Within r²SCAN, Ag2CdSnSe3Te in #8 is found to have a GH of 12.94 GPa, a Young's modulus E in the Hill approximation of 35.57 GPa, a Poisson's ratio (Voigt–Reuss–Hill average) of 0.374, a polycrystalline longitudinal elastic wave velocity vl of 3.350 km s⁻¹, an isotropic aggregate VS of 1.503 km s⁻¹ and a Debye temperature from elastic constants of 163.6 K. NiTi2Te4 in C2/m was studied in PET-OMat-S (machine-learned potential), where its atomic volume equals 23.0 Å³ per atom. Within r2SCAN+SOC, IrCu2Al4 intermetallic in #65 is found to have an electronic density of states near the Fermi level (within about 0.2 eV) of 0.227 states/eV per atom. Within PBEsol+SOC, WNiCoCu intermetallic in #216 is found to have a largest magnitude of the atomic orbital moment μL of 0.021 μB.